Simulation summary

compound; space group; method; result
Ba₂La₂Bi₃; P1; r2SCAN+rVV10; "density 7.37 g/cm³; energy above competing phases 41 meV/atom; cohesive energy 4.11 eV/atom; states at Fermi level 0.44 per eV per atom"
MnAl₂Si; P6₃/mmc; r²SCAN; energy of formation -0.19 eV/atom